{"compound": "4H-SiC", "system": "pair made of a Mg-for-Si substitution and a vanadium-for-Si substitution, 4H polytype, charge 0, spin 1/2, on the hexagonal site of Si and the quasi-cubic site of Si, about C1 symmetry, nucleus: Si with 4 C at 1.85 to 1.89 Å, 1.85 Å from the atom with the most spin, the higher in isotropic coupling's size of 2 such", "method": "hybrid DFT (HSE06)", "remark": "the isotropic part lacks core polarization", "²⁹Si principal hyperfine coupling constant (smallest in magnitude) [MHz]": 26.0, "²⁹Si A-tensor principal component of second-largest magnitude [MHz]": 30.4, "largest-magnitude principal component of A(²⁹Si) [MHz]": 31.9}